Calculated properties

[transition-state theory on r2SCAN+rVV10 (no better than guessing on published processes)] natively oxidised molybdenum (modelled by amorphous MoO3 with 4.1 OH per square nanometre) against amorphous SiO2 with 4.1 OH per square nanometre, initial uptake of MoOF4 with no inhibitor, at 10 Pa precursor (remark: this method missed its lab check on sticking probabilities; first steps on ideal surfaces, not a film's selectivity; one patch of a glass that a learned potential made; the slab has a lower form; this approach missed its lab check on selectivity; uptake on oxidised Mo is rough): log₁₀ of the uptake-rate ratio of oxidized Mo to SiO2 at 250 °C = -2.7, log₁₀ of the uptake-rate ratio of oxidized Mo to SiO2 at 400 °C = -1.8, log₁₀ of the uptake-rate ratio of oxidized Mo to SiO2 at 550 °C = -1.1